Calculated properties

Compound  Space group  Case  Functional  Remark  Result  lab value
monoclinic La6CN2O3  C2/m  La_i⁰ defect, 36-atom cell, chemical potentials of the pure elements  OFR2  doubtful: it includes the strain energy of another functional's geometry  formation enthalpy 4.92 eV  -
tetragonal ZrPd2Au  I4/mmm  -  GGA-PBEsol  -  lowest ω_opt(Γ) (< 0 if imaginary) 124.4 1/cm  -
α-RuP4  -  (010) surface, 11.6 Å thick film  EV93  -  theoretical band gap 0.38 eV  bulk RuP4 (r, CdP4 type, P21/c): band gap = 0.38 eV (powder, 300 to 500 K, thermal gap, twice the resistivity activation energy, resistivity vs temperature)
monoclinic In2Al3P3As2  Cm  (010) surface, 4.0 Å thick film  PET-OMAD-S (machine-learned potential)  -  surface energy σ 0.65 J/m2  -
tetragonal V3B2  P4/mbm  Ir_V defect (12-fold site), 1 in every 18 substituted  r²SCAN  -  DOS near E_F (about ±0.4 eV) 0.406 states/eV per atom  -
hexagonal RhAl2  P-62m  -  DFT-LDA  -  DOS near E_F (about ±0.2 eV) 0.293 states/eV per atom  -
rhombohedral InNiF6  R-3  -  GGA-PBEsol  -  net magnetic moment μ 0.12 μB per atom  -
tetragonal W2Rh3Zn  P4/mmm  W_Zn⁰ defect, supercell of 24 atoms  r²SCAN  -  DOS near E_F (about ±0.4 eV) 0.456 states/eV per atom  -
hexagonal BaCdOPo  P63mc  (11-20) surface, 6.7 Å thick film  PET-MAD-S 1.6 (machine-learned potential)  -  surface energy σ 0.42 J/m2  -
SrCa5SeTe5  Cm  -  GGA-PBEsol  doubtful  m_e* 0.34 m_0  -
Sr2Pd3ZnAl2Ga2  I212121  -  DFT-LDA  -  DOS near E_F (about ±0.4 eV) 0.535 states/eV per atom  -
triclinic AgP2BiS6  P-1  Cl_S defect (site 2 of 6), 1 in every 24 substituted  MACE-MPA-0 (machine-learned potential)  -  substitution energy -0.40 eV  -